Calculated properties

Ti4In9Hg intermetallic [No. 6], mid pair by DFT (r2SCAN) -> shortest Hg···Hg pair distance d_min 4.235 angstrom